## bare cubic TaN(100), distorted, O atom (bonded to C, and to Ta of the surface; O-C 1.28 Å, O-surface Ta 2.11 Å; one of 2 alike) of intact adsorbed W(CO)6, coverage 0.65 per nm²
r²SCAN+rVV10 results
remark: the thin slab distorts; the surface is metastable, as it has a lower form; a lower magnetic state wasn't used
height above the adsorbate-free surface's top heavy atom: 1.5 Å